Calculated properties

| formula | symmetry | theory | remark | formation energy referenced to the F-43m phases of ZnSe and ZnO [meV per atom] |
|---|---|---|---|---|
| Zn4Se3O | P-43m | rSCAN | doubtful: it includes the strain energy of another functional's geometry | 120.5 |
| Zn2SeO | P-4m2 | PET-OMAD-S (machine-learned potential) | doubtful: the cell and its end members may not have kept one structure | 150.5 |